DFT results

Q: What does SevenNet-0+D3(BJ) (machine-learned potential) give for YBi2Cu3O6 (C2/m) (remark: doubtful: the cell and its end members may not have kept one structure)?
A: The mixing energy relative to YCuO2 and BiCuO2 in the R-3m structure is 1.369 meV per atom.